First-principles data

Task: estimate the r²SCAN result for K2MgSiTe2S2 (P-421m, tetragonal).
Answer: shear modulus 10 GPa and Young's modulus 25 GPa

Task: estimate the r²SCAN result for Y13N15 (P4/mmm, tetragonal).
Answer: density 5.33 g/cm³, energy above competing phases 46 meV/atom and cohesive energy 6.25 eV/atom